Computed values

Calculations on a (11-20)-oriented surface of AsGaInN [R3m] (film thickness 5.6 Å) with r2SCAN+D3(BJ) (remark: doubtful: it includes the strain energy of another functional's geometry) yield a surface energy per unit area of 0.38 J m⁻².
Calculations on the (001) surface of C49 TiSi2 [Cmcm] (5.3 Å film) with rVV10 (remark: doubtful: it includes the strain energy of another functional's geometry) yield a surface energy per unit area of 1.75 J m⁻².
With SevenNet-0 (machine-learned potential), we obtain for a (010)-oriented surface of As2Ga2In3P3 [Imm2] (film thickness 8.1 Å) a surface energy per unit area of 0.51 J m⁻².
Calculations on a (100)-oriented surface of MoTa [Cmmm] (film thickness 11.2 Å) with EAM (force field) yield a surface energy per unit area of 2.49 J m⁻².
With EAM (force field), we obtain for the (100) surface of CuAl5 [Cmmm] (3.9 Å film) a surface energy per unit area of 1.05 J m⁻².
Calculations on a (11-20)-oriented surface of L11 PdPt (film thickness 8.4 Å) with GGA-PBE yield a surface energy per unit area of 1.80 J m⁻².
Calculations on a (10-10)-oriented surface of TaW2 [P-3m1] (film thickness 15.8 Å) with WC (remark: doubtful: it includes the strain energy of another functional's geometry) yield a surface energy per unit area of 3.75 J m⁻².
With r²SCAN, we obtain for the (010) surface of Ge2Sb2Te5 [Cm] (12.0 Å film) a surface energy per unit area of 0.13 J m⁻².